DFT results

Within HSE06 ΔSCF on r²SCAN geometries, a Zn atom (neighbours O at 1.94, 1.98 and 2.03 Å; H at 1.64 Å; nearest metal Zn at 2.87 Å; 1.64 Å from the defect) at an O vacancy holding one H (charge +1; as H on metal; the missing O was bonded to 1 In and 2 Zn; nearest metals Zn at 1.9 Å, Zn at 2.0 Å, In at 2.3 Å, Zn at 2.8 Å and Zn at 3.1 Å) in amorphous mixed oxide of indium, gallium and zinc in the atomic proportions 5:1:6 (remark: not checked against measurements; a learned potential made the glass; includes a lasting rearrangement of the glass; without the cell's charged background, about 0.2 eV higher per unit of positive charge) is found to have a ΔBE(Zn 2p) relative to the Zn mean in the defect-free film of 0.18 eV.